Computed values

Within hybrid DFT (HSE06), ordered In0.25Ga0.75Sb0.75As0.25 (R3m, #160) (-3% uniaxial strain along [11-20]) is found to have a calculated lowest direct bandgap of 0.450 eV.